With DFT-PBEsol, we obtain for GeSi5 [I-4m2, tetragonal] a V/N of 21 Å³/atom.
With LAK, we obtain for a (100)-oriented surface of ordered Hf0.5Zr0.5O2 [P2_1, monoclinic] (10.1 Å thin film) an E_vac − E_CBM of 3.6 eV.